According to r2SCAN+rVV10, Hg3 I2 Te2 (Pmma) has a magnetic moment of 0.0 μB/atom.

At the r²SCAN level, Cs1 In4 S5 (C2/m) shows a magnetic moment of 0.0 μB/atom.